Calculated properties

* wurtzite ZnO with S on 8.33% of the anion sites, stress-free, Zn48O44S4 cell, single domain: r2SCAN+rVV10 (remark: this method missed its lab check) d33 11.7 pm/V, d31 -5.9 pm/V, d15 -13.9 pm/V, substrate-clamped piezoelectric response d33,f along c 5.75 pm/V
* In-Ga-Zn oxide (amorphous, 1:4:1 metal atomic ratio), O atom (bonded to 3 In; 2.74 Å from the defect) at interstitial H (charge +1; as a hydroxyl; nearest metals Ga at 2.2 Å, Zn at 2.4 Å, Ga at 2.7 Å, In at 2.8 Å and In at 2.9 Å): HSE06 on r2SCAN geometries (remark: such values missed their lab check; a learned potential made the glass) C_Q (e²qQ/h) of ¹⁷O 6.01 MHz
* fluorinated m-ZrO2(-111) with 18.0 F/nm², ligand transfer F* + Sn(acac)2 → acac* + SnF(acac), which hands acac to a top Zr atom (originally bonded to 5 F and 3 O), 1.33 nm² cell: RPBE//r2SCAN+rVV10 (remark: not checked against measurements; the starting site has a lower form; the surface is metastable, as it has a lower form) energy of the deepest well located, relative to the separated reactants 0.33 eV, ΔE_reaction, most strongly bound state found to noninteracting products -0.13 eV
* pristine α-MoO3(010), etch step F2(g) → F (near the surface, with no covalent bond to it) + F (on 1 Mo) (F2 breaking its F-F bond), 1.29 nm² cell: transition-state theory on RPBE//r2SCAN+rVV10 (remark: not checked against measurements; the slab may be too thin) common logarithm of the reaction frequency per free site in s⁻¹ at 25 °C, gas supplied at 1 Torr -19.4, common logarithm of the reaction frequency per free site in s⁻¹ at 250 °C, gas supplied at 1 Torr -10.0, common logarithm of the reaction frequency per free site in s⁻¹ at 600 °C, gas supplied at 1 Torr -4.9
* zinc-blende-type GaN alloyed with Be and Si at cation fractions of 8.33% and 8.33%, respectively, stress-free, one quasi-random Ga40Be4Si4N48 cell: HSE06 on r2SCAN+rVV10 geometries (remark: not checked against measurements) VBO vs. wurtzite phase, anion-site alignment -0.19 eV, conduction band minimum relative to that of the wurtzite phase, anion-aligned -0.15 eV
* Si4O5N2 film on the Si(001) substrate, Si atom (bonded to 2 O at 1.63 Å, 1 N at 1.71 Å and 1 S at 2.10 Å; bonded to the added S; 2.7 Å into the amorphous Si4O5N2 from the interface) at an N dangling bond (backed by two Si) with S in place of the N (charge 0; 4.0 Å into the amorphous Si4O5N2 from the interface) in a stack: r2SCAN ΔSCF on HSE06 geometries (remark: atoms' shifts narrowly missed their lab check; one small model of the interface; the frozen core made Si's shifts 12% too large in test molecules) ΔEB(Si 2p) relative to the same atom in the defect-free system 0.02 eV
* polar orthorhombic (Pca21) HfO2 with Sr on 3.12% of the cation sites and Nb on 6.25% of the cation sites, stress-free, one quasi-random Hf29Nb2SrO64 cell: DFT-r2SCAN (remark: not checked against measurements) a lattice parameter 5.259 Å, unit-cell parameter b 5.039 Å, c lattice parameter 5.072 Å
* gallium dangling bond back-bonded to three N atoms with an Br atom added, near the interface of Si3N4 on the polar faces of GaN, 0.6 Å into the GaN from interface 1, the Ga face, (0001), of GaN against Si3N4: DFT-HSE06 (remark: one site in one model; the passivant also bonds to other atoms; this method missed its lab check) Fermi-contact term A_iso for N-14, atom of highest spin density, q = +1 31.0 MHz
* the second intermediate in the aqueous oxidation of the Ge-Ge bond of GeH(OH)2-GeH3 (a cluster model of germanium) by H2SO5, 3 further explicit waters, etchant at 1 mol/L, its parts already together, multistep oxidation; at this point: adduct: ωB97M-V/SMD//B3LYP-D4 Wiberg bond index of the Ge–Ge bond to the leaving group 0.93, net atomic charge of the germanium centre from intrinsic atomic orbitals 1.01 e, net atomic charge of the leaving Ge from IAO population analysis 0.29 e
* amorphous In-Ga-O with In:Ga = 1:5, Ga atom (bonded to 4 O at 1.84 to 1.90 Å), defect-free, quenched sample 6: LAK on r2SCAN geometries (remark: such values missed their lab check; a learned potential made the glass) nuclear quadrupole coupling constant C_Q of ⁷¹Ga 17.0 MHz
* the reaction CH3CH(CH3)OH* → CH3CH(CH2)OH* + H* on Mo(110) precovered with 2.3 acac per nm², 1.75 nm² cell, acac: acetylacetonate: harmonic transition-state theory on rev-vdW-DF2 (remark: this method missed its lab check on clean surfaces' barriers; the layer has a lower arrangement that the search missed; any barrier to entering the layer is left out; may be too fast, as any rise to the separated fragments isn't counted) log10(sr) at 300 °C, with sr the reactive sticking coefficient without blocking by the layer -5.9
* Ru (space group P63/mmc), solute Co on the (0001) surface, unreconstructed, with the B step (close-packed, with a triangular microfacet), on the vicinal (01-19) surface with terraces 10.5 Å wide on average, between A and B steps in turn, one Co per 8.1 Å of step, with Co in place of a step-edge Ru atom: LDA on rescaled PBEsol geometries μ(Co) 0.9 μ_B
* clean Cu2O(111), intact adsorbed Mo(CO)6, coverage 0.81 per nm²: r2SCAN on r2SCAN+rVV10 geometries (remark: another termination may be more stable; the surface is metastable, as it has a lower form; partly dissociated, with a bond stretched by over 18%; includes a rearrangement of the slab; a bond of the surface opens) change in the vacuum energy level from the adsorbate-free to the adsorbate-covered surface -0.04 eV
* La in place of Hf at the 180° domain wall on (010) in polar orthorhombic (Pca21) Hf0.5Zr0.5O2, with the tetragonal pattern kept and the polar layers in register, cations ordered in planes that alternate along c, at -2% biaxial strain across the polar axis, charge -1, defect at (0, 0, 0) of the non-polar parent's cell, one defect per 53 Å² of wall, wall moving with oxygen staying in its cation tetrahedron: HSE06 on r2SCAN+rVV10 geometries (remark: not checked against measurements; the wall slides freely from some places; uncorrected for its images' field, which can attract the wall) overall migration barrier of the domain wall past the defect in the easier direction 0.505 eV, overall energy barrier for the domain wall to pass the defect, harder direction 0.603 eV
* am-In2O3, In atom (bonded to 5 O; 3.84 Å from the defect) at interstitial H (charge -1; as H on metal; nearest metals In at 1.7 Å, In at 2.2 Å, In at 2.6 Å, In at 2.8 Å and In at 2.9 Å): LAK on r2SCAN geometries (remark: such values missed their lab check, which had only other elements; a learned potential made the glass; usually not the lowest form at this charge) C_Q(¹¹⁵In) 256 MHz
* fluorinated m-HfO2(-111) with 18.3 F/nm², ligand transfer F* + SiFCl3 → Cl* + SiF2Cl2, which hands Cl to a top Hf atom (originally bonded to 5 F and 3 O), 1.31 nm² cell: r2SCAN+rVV10 (remark: not checked against measurements; the starting site has a lower form; the surface is metastable, as it has a lower form) adsorption energy of the unreacted molecule (negative = exothermic) -0.59 eV, ΔE from separated reactants to adsorbed products, prior to desorption -0.15 eV, net reaction energy including product desorption, relative to the separated reactants, for the lowest-energy surface form found -0.13 eV
* alpha-aluminum(III) oxide (space group R-3c), Ir_{Al} center, charge -2, spin 1, about C3 symmetry, nucleus: O with 3 Al at 1.77 to 1.89 Å and 1 Ir at 2.13 Å, 2.13 Å from the atom with the most spin, mean of 3 alike: DFT-HSE06 (remark: this charge is never the stable one) ¹⁷O A_iso -23.4 MHz, axial component of the ¹⁷O hyperfine tensor, (A∥ − A_iso)/2 -4.92 MHz, nuclear quadrupole coupling constant of ¹⁷O 2.02 MHz, EFG asymmetry parameter η 0.46, integrated spin magnetization in the atom's Voronoi volume 0.062 electrons, s-orbital spin population in the atom's PAW sphere 0.005 electrons
* P-4m2 phase of GaAlAs2 with silicon substituted for 3.12% of its gallium atoms (3.4×10²⁰ dopants per cm³), ordered alloy, periodic array of neutral dopants, at the undoped r2SCAN lattice, no spin-orbit coupling: TASK on r2SCAN geometries (remark: not checked against measurements) doping-induced valence band edge shift (aligned at the host cores) -0.019 eV, Bloch character retained by the valence band edge 99 %, projection of the VBM state onto Si 0.1 %, ΔEC on doping (host-core aligned) -0.071 eV, spectral weight retained by the conduction band edge 95 %, fraction of the conduction band edge state on silicon 4.3 %
* O2(ads) → 2 O(ads) on acac-covered Rh(211) (1.7 ligands nm⁻²), 1.78 nm² cell, acac: acetylacetonate: harmonic transition-state theory on r2SCAN+rVV10//rev-vdW-DF2 (remark: the same calculation in rev-vdW-DF2 missed its lab check on clean surfaces' barriers; the slab's lower magnetic state isn't used) log10(k_rev/s⁻¹) at 300 °C, per site at unit coverages -11.9
* Ti diffusion in fcc Al (bulk): DFT-r2SCAN (remark: this method missed its lab check) Ea (diffusion, incl. any defect formation) 2.32 eV
* gaseous In(OMe), name: methoxoindium: binary-encounter-Bethe (BEB) theory on G0W0 levels//ωB97X-D3(BJ) (remark: not checked against measurements) 10 eV total electron ionisation (EI) cross-section 0.221 Å², 12 eV total electron ionisation (EI) cross-section 0.915 Å², 15 eV total electron ionisation (EI) cross-section 1.98 Å², 20 eV total electron ionisation (EI) cross-section 3.94 Å², 30 eV total electron ionisation (EI) cross-section 6.64 Å², 50 eV total electron ionisation (EI) cross-section 9.11 Å²
* SiO2-covered 4H-SiC(1-100), interstitial H (charge +1; 2.1 Å into the 4H-SiC from the interface; nearest its centre are H at 0.0 Å, C at 1.1 Å and Si at 1.7 Å) in a stack: PBEsol on HSE06 geometries (remark: atoms' shifts narrowly missed their lab check; one small model of the interface) initial-state C 1s BE with the defect minus that without it, for one atom 3.2 Å from the defect center 0.48 eV, initial-state Si 2p BE with the defect minus that without it, for one atom 3.3 Å from the defect center 0.58 eV, initial-state Si 2p BE with the defect minus that without it, for one atom 3.4 Å from the defect center 0.55 eV
* amorphous In-Zn-O with In:Zn = 5:1, O atom (bonded to 4 In; 2.39 Å from the defect) at an O vacancy with one H 2.3 Å away (charge -1; as H on metal; the missing O was bonded to 1 In and 2 Zn; the metals nearest to the vacant site are Zn at 1.5 Å, Zn at 1.6 Å, In at 1.8 Å, In at 3.0 Å and In at 3.7 Å): DFT-r2SCAN (remark: such values missed their lab check; a learned potential made the glass; it may ionize in a larger cell; metals trap two of the electrons, and in HSE06 such forms are almost never as stable as charge +1) C_Q (e²qQ/h) of ¹⁷O 2.93 MHz, EFG asymmetry parameter η 0.25
* In-Ga-Zn oxide (amorphous, 1:1:2 metal atomic ratio), O atom (bonded to 3 In and 1 Zn at 1.91 to 2.30 Å), defect-free, quenched sample 7: r2SCAN with semicore states (remark: such values missed their lab check; a learned potential made the glass) C_Q (e²qQ/h) of ¹⁷O -2.45 MHz